DFT results

At the DD-r2SCAN level, Mg on Si's site next to P on Si's site in 4H-SiC (P63mc) (in its lowest form at each charge) (remark: not checked against measurements) shows a ΔV_rel (q = +1, EF = EV) of 4.7 Å3, a defect relaxation volume in charge state +1 at EF = E_CBM of 5.2 Å3, a sensitivity of the defect formation energy to biaxial tensile strain in the (001) plane, charge state +1, electron chemical potential at the VBM of -170 meV/%, a dE_f/dε for uniaxial stress ∥ [100] (ε > 0 in tension, q = +1, EF = E_VBM, min. over orientations) of -95 meV/% and a maximum strain derivative of the defect formation energy over orientations, uniaxial tension along [100], charge state +1, Fermi level at the VBM of -45 meV/%.
At the r2SCAN level, S_i in theta-Al2O3 (minimum-energy geometry along the jump path) (remark: not checked against measurements) shows a relaxation volume in charge state 0 of 16.4 Å3.